Relaxed structures from a DFT study of Ge on Al's site next to Zn on Al's site in AlN (P63mc)

They can include metastable forms and reference structures, such as a clean host or a free molecule. Learned potentials proposed many of the starting structures, and made any amorphous part.

A periodic cell (Al148GeN150Zn, charge +1, net moment 1 μB), relaxed in HSE06:
300
Lattice="15.5237 0 0 -7.7618 13.4439 0 0 0 14.9044" pbc="T T T"
Al 9.302 1.823 0.005
Al 12.445 1.807 0.005
Al 10.872 4.491 0
Al -1.568 9.838 -0.001
Al 1.563 9.823 0.001
Al 4.66 9.831 0.002
Al 7.766 9.857 -0.001
Al 6.24 12.562 0.006
N -0.003 1.793 1.896
N 3.101 1.794 1.896
N 6.2 1.803 1.898
N 9.324 1.799 1.898
N 12.419 1.79 1.895
N -1.553 4.48 1.895
N 1.55 4.482 1.895
N 4.652 4.486 1.896
N 7.762 4.481 1.895
N 10.87 4.483 1.898
N -3.106 7.165 1.897
N 0 7.169 1.895
N 3.104 7.168 1.896
N 6.208 7.172 1.894
N 9.314 7.17 1.896
N -1.557 9.847 1.899
N -4.659 9.859 1.896
N 1.557 9.852 1.895
N 4.655 9.862 1.895
N 7.76 9.861 1.896
N 3.114 12.55 1.878
N -6.217 12.55 1.896
N -3.12 12.551 1.898
N 6.209 12.55 1.896
N -0.005 12.551 2.075
Al 1.551 0.898 2.484
Al 4.65 0.9 2.484
Al 10.87 0.925 2.501
Al 13.977 0.901 2.49
Al 7.755 0.962 2.491
Al 0.001 3.587 2.484
Al 3.102 3.587 2.483
Al 6.202 3.598 2.483
Al 9.317 3.602 2.486
Al 12.422 3.592 2.486
Al -1.553 6.272 2.483
Al 1.551 6.271 2.483
Al 4.657 6.274 2.484
Al 7.762 6.276 2.482
Al 10.866 6.276 2.485
Al 3.11 8.949 2.489
Al -3.114 8.952 2.484
Al -0.005 8.954 2.486
Al 6.214 8.958 2.485
Al 9.313 8.961 2.483
Al -4.671 11.65 2.483
Al -1.614 11.62 2.488
Al 1.581 11.609 2.502
Al 4.689 11.638 2.5
Al 7.766 11.649 2.488
N 1.55 0.896 4.381
N 4.656 0.897 4.381
N 7.762 0.9 4.383
N 10.867 0.891 4.382
N 13.97 0.896 4.383
N -0.001 3.585 4.38
N 3.104 3.586 4.38
N 6.209 3.587 4.38
N 9.315 3.584 4.381
N 12.418 3.583 4.381
N -1.553 6.274 4.38
N 1.552 6.275 4.38
N 4.657 6.276 4.381
N 7.761 6.275 4.379
N 10.865 6.273 4.381
N -3.106 8.962 4.381
N 0.002 8.964 4.381
N 3.105 8.964 4.382
N 6.207 8.965 4.38
N 9.312 8.963 4.38
N -4.66 11.651 4.38
N -1.554 11.651 4.382
N 1.56 11.654 4.382
N 4.652 11.655 4.381
N 7.758 11.652 4.382
Al 0.002 1.795 4.97
Al 3.101 1.795 4.968
Al 6.2 1.799 4.971
Al 9.317 1.798 4.976
Al 12.424 1.796 4.975
Al -1.551 4.482 4.969
Al 1.552 4.481 4.968
Al 4.655 4.483 4.968
Al 7.76 4.484 4.969
Al 10.867 4.484 4.97
Al -3.106 7.169 4.968
Al 0 7.167 4.968
Al 3.104 7.167 4.97
Al 6.209 7.17 4.968
Al 9.313 7.171 4.968
Al 1.552 9.849 4.977
Al -4.66 9.858 4.968
Al -1.554 9.851 4.971
Al 4.658 9.855 4.974
Al 7.762 9.858 4.969
Al -6.211 12.549 4.969
Al -3.114 12.552 4.97
Al -0.004 12.55 4.971
Al 3.111 12.551 4.99
Al 6.213 12.55 4.975
N -0.001 1.793 6.866
N 3.104 1.793 6.864
N 6.211 1.792 6.866
N 9.314 1.791 6.869
N 12.418 1.792 6.868
N -1.553 4.481 6.865
N 1.552 4.482 6.864
N 4.657 4.482 6.864
N 7.762 4.482 6.864
N 10.866 4.481 6.866
N -3.105 7.17 6.864
N 0 7.171 6.864
N 3.104 7.171 6.866
N 6.209 7.171 6.865
N 9.313 7.17 6.864
N -4.658 9.859 6.864
N -1.552 9.86 6.866
N 1.552 9.862 6.869
N 4.657 9.86 6.868
N 7.761 9.859 6.866
N -6.21 12.548 6.865
N -3.104 12.547 6.865
N 0.001 12.548 6.864
N 3.104 12.548 6.877
N 6.208 12.548 6.869
Al 1.553 0.897 7.452
Al 4.655 0.897 7.451
Al 7.76 0.896 7.457
Al 10.867 0.9 7.458
Al 13.973 0.898 7.454
Al 0 3.586 7.452
Al 3.104 3.586 7.451
Al 6.209 3.587 7.452
Al 9.313 3.589 7.453
Al 12.419 3.588 7.453
Al -1.553 6.274 7.451
Al 1.552 6.273 7.452
Al 4.657 6.274 7.451
Al 7.762 6.275 7.452
Al 10.866 6.275 7.451
Al -3.107 8.962 7.451
Al -0.002 8.96 7.453
Al 3.106 8.961 7.454
Al 6.211 8.961 7.453
Al 9.314 8.962 7.451
Al 4.66 11.649 7.459
Al -4.659 11.65 7.451
Al -1.554 11.652 7.455
Al 1.548 11.651 7.461
Al 7.764 11.651 7.452
N 1.553 0.897 9.349
N 4.657 0.896 9.348
N 0 3.586 9.349
N 3.104 3.585 9.348
N 6.21 3.586 9.348
N 9.314 3.586 9.349
N -1.552 6.274 9.348
N 1.552 6.274 9.349
N 4.657 6.274 9.348
N 7.762 6.274 9.349
N 10.866 6.274 9.347
N -3.106 8.963 9.347
N -0.001 8.962 9.349
N 9.314 8.963 9.349
N -4.657 11.651 9.348
N 7.763 11.651 9.35
N 7.761 0.895 9.355
N 10.867 0.898 9.355
N 13.972 0.897 9.352
N 12.419 3.586 9.35
N 3.105 8.963 9.351
N 6.21 8.962 9.351
N -1.551 11.652 9.353
N 1.549 11.652 9.36
N 4.659 11.65 9.356
Al 0.003 1.795 9.934
Al 3.104 1.794 9.935
Al 6.206 1.795 9.934
Al 9.312 1.797 9.932
Al 12.423 1.797 9.933
Al -1.551 4.483 9.934
Al 1.553 4.481 9.934
Al 4.656 4.481 9.934
Al 7.76 4.483 9.935
Al 10.867 4.484 9.933
Al -3.105 7.17 9.933
Al -0.001 7.168 9.934
Al 3.105 7.167 9.934
Al 6.21 7.168 9.934
Al 9.314 7.17 9.934
Al -4.657 9.859 9.935
Al -1.555 9.856 9.933
Al 1.551 9.853 9.933
Al 4.659 9.854 9.934
Al 7.764 9.858 9.934
Al -6.208 12.549 9.933
Al -3.108 12.549 9.934
Al -0.005 12.549 9.947
Al 3.106 12.548 9.925
Al 6.215 12.549 9.932
N 0 1.794 11.833
N 3.104 1.794 11.833
N 6.205 1.796 11.83
N 9.32 1.796 11.833
N 12.421 1.794 11.837
N -1.552 4.481 11.833
N 1.552 4.481 11.832
N 4.655 4.482 11.831
N 7.762 4.481 11.834
N 10.868 4.483 11.831
N -3.105 7.168 11.83
N 0 7.169 11.833
N 3.105 7.169 11.831
N 6.209 7.17 11.833
N 9.314 7.17 11.832
N -4.657 9.859 11.833
N -1.553 9.853 11.829
N 1.553 9.854 11.833
N 4.658 9.859 11.838
N 7.762 9.859 11.832
N -6.211 12.549 11.831
N 6.212 12.549 11.834
N -3.11 12.55 11.83
N 3.111 12.55 11.828
N 0 12.548 11.858
Al 1.554 0.897 12.417
Al 4.655 0.897 12.419
Al 7.758 0.914 12.421
Al 10.868 0.9 12.382
Al 13.977 0.899 12.414
Al 0.001 3.587 12.416
Al 3.104 3.586 12.417
Al 6.206 3.589 12.419
Al 9.316 3.593 12.416
Al 12.42 3.591 12.414
Al -1.554 6.274 12.416
Al 1.552 6.272 12.416
Al 4.657 6.272 12.416
Al 7.763 6.275 12.417
Al 10.867 6.276 12.416
Al -3.108 8.958 12.419
Al -0.004 8.959 12.415
Al 3.106 8.955 12.416
Al 6.214 8.959 12.415
Al 9.316 8.962 12.417
Al -1.57 11.641 12.42
Al 1.563 11.644 12.389
Al 7.767 11.65 12.414
Al -4.66 11.651 12.419
Al 4.665 11.651 12.383
N 1.549 0.897 14.316
N 4.654 0.897 14.318
N 10.872 0.874 14.319
N 13.973 0.897 14.316
N 7.764 1.01 14.308
N -0.002 3.586 14.315
N 3.102 3.587 14.316
N 6.201 3.603 14.317
N 9.33 3.597 14.316
N 12.417 3.581 14.315
N -1.553 6.272 14.316
N 1.552 6.273 14.316
N 4.658 6.276 14.315
N 7.763 6.277 14.316
N 10.866 6.273 14.315
N -3.115 8.944 14.316
N 3.115 8.949 14.317
N 0.003 8.966 14.317
N 6.21 8.968 14.315
N 9.311 8.962 14.316
N -4.679 11.65 14.316
N -1.65 11.59 14.308
N 1.665 11.607 14.302
N 7.755 11.649 14.314
N 4.662 11.663 14.318
Zn -0.028 12.559 14.776
Al 0.007 1.799 14.902
Al 3.102 1.795 14.901
Al 6.195 1.813 14.901
Al -1.55 4.483 14.901
Al 1.551 4.481 14.902
Al 4.652 4.487 14.902
Al 7.761 4.485 14.898
Al -3.109 7.163 14.903
Al -0.001 7.166 14.9
Al 3.107 7.157 14.902
Al 6.211 7.168 14.9
Al 9.315 7.17 14.901
Al -4.659 9.857 14.9
Al -6.215 12.549 14.902
Al -3.128 12.547 14.901
Ge 3.123 12.543 14.901

A periodic cell (Al148GeN150Zn), relaxed in HSE06:
300
Lattice="15.5237 0 0 -7.7618 13.4439 0 0 0 14.9044" pbc="T T T"
Al 0.006 1.798 0
Al 9.283 1.809 0.004
Al 12.437 1.802 0.006
Al -1.551 4.484 -0.001
Al 1.551 4.482 -0.001
Al 4.654 4.484 0
Al 10.869 4.488 0.003
Al -3.107 7.167 0.001
Al 3.105 7.161 0.001
Al 9.316 7.17 -0.001
Al 1.559 9.842 0.004
Al 4.656 9.835 0.003
Al 7.766 9.858 0.001
Al -6.211 12.549 0
Ge 3.105 12.537 -0.001
Zn -0.036 12.562 0.027
Al 6.235 12.562 0.008
N -0.002 1.793 1.898
N 3.103 1.794 1.897
N 6.209 1.796 1.9
N 9.318 1.794 1.9
N 12.417 1.79 1.897
N -1.553 4.48 1.897
N 1.551 4.482 1.897
N 4.655 4.484 1.899
N 7.762 4.482 1.895
N 10.869 4.482 1.9
N -3.106 7.167 1.899
N 0 7.171 1.897
N 3.105 7.17 1.899
N 6.209 7.172 1.896
N 9.314 7.17 1.897
N -4.659 9.859 1.897
N -1.554 9.856 1.901
N 1.557 9.859 1.9
N 4.657 9.862 1.896
N 7.76 9.86 1.898
N -6.214 12.549 1.898
N -3.109 12.548 1.899
N 3.11 12.547 1.881
N 6.208 12.549 1.899
N 0.002 12.548 2.045
Al 1.554 0.897 2.484
Al 4.66 0.894 2.48
Al 7.756 0.894 2.499
Al 10.861 0.919 2.497
Al 13.975 0.9 2.491
Al 0.001 3.587 2.485
Al 3.105 3.585 2.483
Al 6.208 3.584 2.481
Al 9.313 3.588 2.485
Al 12.419 3.59 2.486
Al -1.553 6.276 2.483
Al 1.551 6.274 2.484
Al 4.657 6.273 2.485
Al 7.762 6.273 2.482
Al 10.866 6.275 2.485
Al -3.104 8.963 2.482
Al -0.005 8.966 2.484
Al 3.103 8.959 2.489
Al 6.213 8.96 2.486
Al 9.316 8.963 2.483
Al 1.526 11.64 2.512
Al 4.678 11.64 2.499
Al -4.656 11.653 2.481
Al -1.554 11.653 2.496
Al 7.767 11.65 2.488
N 1.55 0.897 4.381
N 4.656 0.897 4.382
N 7.762 0.915 4.402
N 10.868 0.89 4.383
N 13.971 0.896 4.384
N -0.001 3.585 4.382
N 3.103 3.587 4.381
N 6.208 3.59 4.381
N 9.316 3.587 4.382
N 12.419 3.583 4.382
N -1.552 6.273 4.381
N 1.552 6.274 4.381
N 4.657 6.276 4.382
N 7.761 6.275 4.38
N 10.865 6.274 4.382
N -3.108 8.959 4.382
N 0.002 8.964 4.383
N 3.108 8.961 4.384
N 6.208 8.964 4.382
N 9.312 8.963 4.381
N -1.567 11.643 4.401
N 1.574 11.645 4.402
N -4.663 11.651 4.381
N 4.656 11.654 4.383
N 7.758 11.652 4.383
Al -0.003 12.55 4.945
Al 0.002 1.794 4.97
Al 3.105 1.793 4.966
Al 6.206 1.798 4.971
Al 9.312 1.797 4.976
Al 12.42 1.794 4.973
Al -1.552 4.482 4.969
Al 1.552 4.482 4.968
Al 4.656 4.482 4.967
Al 7.76 4.482 4.967
Al 10.866 4.483 4.969
Al -3.106 7.17 4.967
Al 0 7.171 4.967
Al 3.105 7.168 4.969
Al 6.209 7.17 4.968
Al 9.313 7.171 4.967
Al -4.658 9.859 4.966
Al -1.556 9.857 4.971
Al 1.555 9.854 4.977
Al 4.657 9.856 4.973
Al 7.762 9.858 4.969
Al -6.21 12.549 4.968
Al -3.11 12.548 4.97
Al 3.108 12.547 4.99
Al 6.212 12.55 4.974
N -0.001 1.793 6.867
N 3.101 1.795 6.863
N 6.206 1.796 6.867
N 9.319 1.795 6.871
N 12.42 1.793 6.868
N -1.553 4.481 6.866
N 1.551 4.482 6.865
N 4.656 4.483 6.864
N 7.762 4.483 6.864
N 10.867 4.482 6.866
N -3.105 7.169 6.865
N 0 7.168 6.864
N 3.105 7.17 6.867
N 6.209 7.171 6.866
N 9.313 7.171 6.865
N -4.659 9.859 6.863
N -1.553 9.855 6.868
N 1.553 9.856 6.871
N 4.658 9.86 6.868
N 7.761 9.859 6.867
N -6.212 12.549 6.865
N -3.11 12.55 6.867
N 0.001 12.548 6.855
N 3.109 12.55 6.879
N 6.209 12.548 6.869
Al 4.654 0.898 7.449
Al 7.76 0.895 7.443
Al -1.552 11.653 7.442
Al 1.547 11.652 7.449
Al 1.553 0.897 7.452
Al 10.867 0.9 7.457
Al 13.972 0.898 7.454
Al 0 3.586 7.453
Al 3.104 3.585 7.451
Al 6.208 3.587 7.451
Al 9.313 3.588 7.452
Al 12.419 3.588 7.453
Al -1.553 6.275 7.451
Al 1.551 6.274 7.452
Al 4.657 6.273 7.452
Al 7.762 6.274 7.452
Al 10.866 6.275 7.451
Al -3.107 8.962 7.45
Al -0.002 8.96 7.451
Al 3.105 8.961 7.455
Al 6.21 8.962 7.454
Al 9.315 8.963 7.452
Al -4.658 11.651 7.45
Al 4.66 11.65 7.459
Al 7.764 11.651 7.453
N 1.551 0.897 9.349
N 4.653 0.898 9.342
N 7.761 0.897 9.342
N 3.104 3.586 9.348
N 6.209 3.589 9.346
N 9.313 3.589 9.348
N -1.553 6.274 9.349
N 1.552 6.274 9.35
N 4.657 6.275 9.35
N 10.866 6.274 9.349
N -3.108 8.962 9.346
N 0 8.96 9.345
N 9.314 8.963 9.35
N -4.66 11.65 9.346
N -1.554 11.652 9.34
N 1.551 11.651 9.347
N 10.869 0.9 9.352
N 13.972 0.897 9.353
N -0.001 3.586 9.35
N 12.419 3.586 9.351
N 7.762 6.275 9.35
N 3.106 8.962 9.351
N 6.21 8.963 9.352
N 4.66 11.65 9.356
N 7.762 11.652 9.351
Al 0.002 1.794 9.936
Al 3.106 1.793 9.935
Al 6.206 1.793 9.929
Al 9.31 1.795 9.928
Al 12.42 1.796 9.935
Al -1.552 4.484 9.936
Al 1.553 4.482 9.936
Al 4.657 4.481 9.935
Al 7.76 4.481 9.937
Al 10.865 4.483 9.935
Al -3.105 7.172 9.935
Al -0.001 7.171 9.936
Al 3.104 7.169 9.936
Al 6.209 7.168 9.936
Al 9.314 7.17 9.936
Al -4.656 9.86 9.936
Al -1.554 9.859 9.928
Al 1.549 9.857 9.93
Al 4.657 9.855 9.936
Al 7.764 9.858 9.936
Al -6.207 12.548 9.935
Al -3.106 12.549 9.928
Al -0.006 12.549 9.935
Al 3.103 12.548 9.922
Al 6.213 12.549 9.934
N -0.001 1.794 11.834
N 3.102 1.795 11.833
N 6.202 1.797 11.818
N 9.32 1.796 11.822
N 12.42 1.794 11.838
N -1.553 4.482 11.834
N 1.552 4.482 11.834
N 4.655 4.483 11.832
N 7.761 4.481 11.835
N 10.867 4.483 11.832
N -3.106 7.169 11.832
N 0 7.169 11.834
N 3.104 7.17 11.833
N 6.209 7.171 11.835
N 9.314 7.17 11.834
N -4.657 9.86 11.834
N -1.553 9.852 11.818
N 1.551 9.855 11.826
N 4.657 9.86 11.839
N 7.762 9.859 11.834
N -6.212 12.549 11.832
N -0.001 12.548 11.83
N 6.211 12.549 11.836
N -3.112 12.552 11.817
N 3.11 12.551 11.821
Al 1.555 0.897 12.419
Al 4.659 0.895 12.417
Al 7.756 0.904 12.426
Al 10.862 0.897 12.383
Al 13.975 0.899 12.417
Al 0.001 3.587 12.419
Al 3.105 3.585 12.42
Al 6.207 3.582 12.421
Al 9.314 3.585 12.419
Al 12.418 3.59 12.417
Al -1.554 6.276 12.419
Al 1.551 6.274 12.419
Al 4.656 6.272 12.42
Al 7.762 6.273 12.42
Al 10.867 6.275 12.419
Al -3.102 8.964 12.421
Al -0.005 8.966 12.415
Al 3.1 8.96 12.42
Al 6.212 8.961 12.418
Al 9.317 8.963 12.42
Al -1.563 11.648 12.425
Al -4.654 11.654 12.421
Al 1.551 11.652 12.395
Al 4.657 11.653 12.387
Al 7.767 11.651 12.417
N 1.549 0.898 14.318
N 4.653 0.898 14.315
N 10.87 0.873 14.318
N 13.972 0.898 14.319
N 7.761 1.01 14.278
N -0.002 3.586 14.317
N 3.101 3.587 14.318
N 6.199 3.602 14.318
N 9.33 3.595 14.317
N 12.417 3.58 14.317
N -1.553 6.272 14.318
N 1.55 6.274 14.318
N 4.657 6.276 14.318
N 7.763 6.276 14.318
N 10.867 6.272 14.318
N -3.113 8.944 14.318
N 3.112 8.949 14.319
N 0.003 8.968 14.316
N 6.209 8.968 14.317
N 9.312 8.962 14.318
N -1.652 11.592 14.277
N 1.668 11.605 14.281
N -4.679 11.652 14.317
N 4.661 11.665 14.32
N 7.755 11.651 14.317
Al 3.108 1.791 14.902
Al 6.211 1.799 14.899
Al 7.76 4.479 14.899
Al -0.002 7.174 14.902
Al 6.21 7.167 14.902
Al -4.654 9.86 14.9
Al -1.565 9.863 14.901
Al -3.108 12.539 14.898

A periodic cell (Al148GeN150Zn, charge -2), relaxed in HSE06:
300
Lattice="15.5237 0 0 -7.7618 13.4439 0 0 0 14.9044" pbc="T T T"
Al -0.008 1.791 0.005
Al 3.105 1.792 0.006
Al 6.22 1.786 0.001
Al -1.553 4.482 0.002
Al 1.551 4.478 0.006
Al 4.657 4.486 0.004
Al 7.763 4.478 0.004
Al 10.865 4.478 0
Al -3.105 7.172 0.004
Al 0.004 7.175 -0.001
Al 3.097 7.186 -0.001
Al 6.212 7.182 -0.001
Al 9.309 7.174 0.002
Al -4.656 9.862 0.007
Al -1.552 9.864 0.002
Zn 4.643 9.889 0.026
Al 7.752 9.854 0.001
Al -6.223 12.546 0.002
Al -3.104 12.549 0.003
Al 6.173 12.549 -0.001
Ge 3.079 12.576 0.063
N -0.007 1.789 1.906
N 3.106 1.792 1.903
N 6.219 1.786 1.902
N 9.331 1.783 1.901
N 12.403 1.783 1.896
N -1.552 4.48 1.9
N 1.552 4.478 1.905
N 4.657 4.48 1.904
N 7.763 4.476 1.901
N 10.867 4.48 1.901
N -3.105 7.171 1.902
N 0.001 7.171 1.899
N 3.103 7.176 1.907
N 6.212 7.166 1.903
N 9.316 7.17 1.903
N -4.654 9.86 1.905
N -1.553 9.861 1.903
N 1.552 9.879 1.9
N 7.767 9.859 1.908
N -6.21 12.549 1.9
N -3.103 12.549 1.9
N 0.02 12.538 1.9
N 6.194 12.541 1.91
N 4.663 9.872 2.057
Al 1.548 0.895 2.485
Al 4.662 0.896 2.485
Al 7.783 0.884 2.49
Al 13.953 0.884 2.493
Al -0.002 3.582 2.486
Al 3.106 3.586 2.487
Al 6.212 3.582 2.484
Al 9.316 3.576 2.488
Al 12.418 3.576 2.485
Al -1.55 6.275 2.484
Al 1.556 6.279 2.483
Al 4.656 6.283 2.483
Al 7.76 6.273 2.484
Al 10.866 6.272 2.486
Al -3.102 8.965 2.488
Al 0.01 8.97 2.484
Al 3.11 8.985 2.505
Al 6.204 8.964 2.501
Al 9.312 8.965 2.487
Al -4.657 11.653 2.485
Al -1.542 11.655 2.487
Al 7.753 11.651 2.487
Al 10.869 0.896 2.6
Al 1.557 11.645 2.601
Al 4.686 11.629 2.65
N 3.125 12.539 2.807
N 1.557 0.899 4.385
N 4.654 0.898 4.384
N 7.76 0.898 4.394
N 13.975 0.901 4.397
N 0.003 3.587 4.385
N 3.105 3.584 4.386
N 6.207 3.586 4.384
N 9.301 3.608 4.386
N 12.434 3.608 4.384
N -1.554 6.274 4.382
N 1.549 6.266 4.384
N 4.658 6.269 4.387
N 7.766 6.27 4.383
N 10.868 6.276 4.385
N -0.016 8.938 4.385
N 6.24 8.928 4.408
N -3.106 8.961 4.386
N 3.089 8.95 4.417
N 9.322 8.961 4.387
N -4.655 11.651 4.383
N -1.58 11.654 4.385
N 7.792 11.653 4.389
N 10.867 1.039 4.511
N 1.432 11.582 4.513
N 4.784 11.593 4.557
Al 3.109 12.548 4.764
Al 0.003 1.795 4.969
Al 3.105 1.794 4.971
Al 6.208 1.794 4.968
Al 9.297 1.826 5.009
Al 12.437 1.826 5.01
Al -1.547 4.49 4.97
Al 1.553 4.48 4.97
Al 4.656 4.481 4.969
Al 7.757 4.488 4.97
Al 10.867 4.48 4.966
Al -3.104 7.17 4.969
Al -0.003 7.161 4.969
Al 3.102 7.164 4.972
Al 6.217 7.157 4.976
Al 9.314 7.17 4.968
Al 1.53 9.826 5.014
Al 4.679 9.819 4.994
Al -4.656 9.859 4.969
Al -1.551 9.86 4.966
Al 7.765 9.859 4.973
Al -6.199 12.549 4.972
Al -3.114 12.549 4.971
Al -0.036 12.546 5.008
Al 6.256 12.552 5.022
N 3.101 12.552 6.809
N 0.014 1.802 6.868
N 3.105 1.794 6.87
N 6.196 1.8 6.866
N 9.287 1.813 6.897
N 12.446 1.814 6.898
N -1.547 4.488 6.87
N 1.554 4.479 6.869
N 4.655 4.477 6.868
N 7.756 4.486 6.869
N 10.867 4.486 6.867
N -3.105 7.17 6.869
N -0.004 7.162 6.868
N 3.103 7.15 6.87
N 6.213 7.158 6.874
N 9.315 7.17 6.869
N 1.545 9.828 6.901
N 4.661 9.822 6.892
N -4.656 9.86 6.87
N -1.557 9.858 6.866
N 7.769 9.859 6.873
N -6.199 12.551 6.871
N -3.113 12.55 6.87
N -0.033 12.563 6.895
N 6.247 12.567 6.907
Al 10.866 0.887 7.391
Al 1.56 11.658 7.389
Al 4.649 11.654 7.377
Al 1.555 0.897 7.458
Al 4.655 0.897 7.457
Al 7.747 0.905 7.459
Al 13.987 0.907 7.464
Al 0.002 3.588 7.457
Al 3.105 3.585 7.457
Al 6.207 3.587 7.456
Al 9.311 3.597 7.46
Al 12.422 3.597 7.461
Al -1.552 6.275 7.459
Al 1.55 6.271 7.456
Al 4.658 6.269 7.456
Al 7.763 6.273 7.459
Al 10.866 6.275 7.456
Al 3.107 8.946 7.455
Al -3.106 8.963 7.455
Al -0.01 8.954 7.46
Al 6.215 8.955 7.457
Al 9.316 8.962 7.456
Al -1.564 11.649 7.46
Al 7.776 11.65 7.465
Al -4.657 11.652 7.46
N 7.747 0.905 9.345
N 10.866 0.909 9.308
N 13.984 0.907 9.348
N 4.658 6.269 9.349
N 3.106 8.948 9.341
N -0.017 8.953 9.348
N 6.22 8.956 9.348
N 4.661 11.649 9.302
N 1.542 11.65 9.305
N 1.555 0.897 9.356
N 4.654 0.897 9.356
N 0.001 3.588 9.355
N 3.104 3.585 9.355
N 6.208 3.587 9.354
N 9.313 3.602 9.351
N 12.419 3.603 9.352
N -1.554 6.275 9.357
N 1.548 6.271 9.352
N 7.764 6.274 9.355
N 10.866 6.278 9.354
N -3.109 8.962 9.353
N 9.318 8.96 9.352
N -1.568 11.645 9.35
N 7.776 11.647 9.352
N -4.658 11.652 9.357
Al 0.001 1.794 9.946
Al 3.104 1.793 9.944
Al 6.207 1.795 9.944
Al 9.311 1.796 9.9
Al 12.421 1.796 9.902
Al -1.552 4.484 9.945
Al 1.552 4.483 9.944
Al 4.657 4.484 9.944
Al 7.76 4.485 9.945
Al 10.865 4.486 9.943
Al -3.106 7.172 9.943
Al 0 7.171 9.946
Al 3.105 7.168 9.939
Al 6.208 7.171 9.941
Al 9.313 7.172 9.945
Al -4.659 9.859 9.944
Al -1.555 9.858 9.942
Al 1.551 9.856 9.894
Al 4.657 9.861 9.91
Al 7.763 9.858 9.94
Al -6.211 12.548 9.947
Al -3.107 12.547 9.945
Al -0.004 12.549 9.901
Al 3.103 12.548 9.864
Al 6.208 12.547 9.901
N 3.091 12.557 11.747
N 0.004 1.796 11.839
N 3.104 1.793 11.841
N 6.204 1.796 11.839
N 9.297 1.804 11.789
N 12.433 1.802 11.791
N -1.551 4.484 11.841
N 1.552 4.48 11.839
N 4.656 4.48 11.84
N 7.759 4.483 11.839
N 10.865 4.484 11.839
N -3.106 7.172 11.841
N 0 7.169 11.841
N 3.105 7.159 11.824
N 6.207 7.164 11.828
N 9.313 7.172 11.842
N 1.545 9.847 11.775
N -4.658 9.86 11.839
N -1.556 9.86 11.837
N 4.654 9.856 11.799
N 7.766 9.864 11.827
N -6.21 12.55 11.843
N -3.109 12.549 11.841
N -0.018 12.558 11.79
N 6.219 12.557 11.788
Al 10.865 0.904 12.335
Al 1.546 11.645 12.331
Al 1.549 0.897 12.429
Al 4.657 0.897 12.427
Al 7.768 0.893 12.403
Al 13.964 0.89 12.409
Al 0 3.585 12.428
Al 3.104 3.587 12.428
Al 6.209 3.586 12.428
Al 9.313 3.577 12.42
Al 12.417 3.577 12.419
Al -1.551 6.276 12.429
Al 1.557 6.277 12.43
Al 4.655 6.28 12.427
Al 7.755 6.278 12.431
Al 10.864 6.275 12.429
Al -3.104 8.966 12.429
Al 0.01 8.972 12.421
Al 3.098 8.967 12.416
Al 6.203 8.969 12.432
Al 9.307 8.968 12.432
Al -4.661 11.652 12.429
Al -1.545 11.656 12.42
Al 4.644 11.664 12.356
Al 7.745 11.654 12.419
N 10.862 0.993 14.183
N 1.488 11.612 14.183
N 4.651 11.773 14.192
N 1.553 0.899 14.326
N 4.658 0.898 14.324
N 7.768 0.893 14.309
N 13.975 0.911 14.313
N 0.001 3.584 14.325
N 3.105 3.582 14.325
N 6.208 3.581 14.325
N 9.309 3.587 14.32
N 12.423 3.593 14.318
N -1.554 6.275 14.324
N 1.545 6.256 14.325
N 4.655 6.271 14.324
N 7.767 6.259 14.325
N 10.866 6.275 14.325
N 3.002 8.91 14.271
N 6.299 8.912 14.284
N -3.106 8.965 14.325
N -0.022 8.961 14.319
N 9.33 8.967 14.326
N -4.66 11.655 14.325
N -1.557 11.658 14.32
N 7.75 11.658 14.32
Al 9.329 1.785 14.899
Al 12.406 1.788 14.891
Al 1.553 9.864 14.89
Al 0.022 12.537 14.897
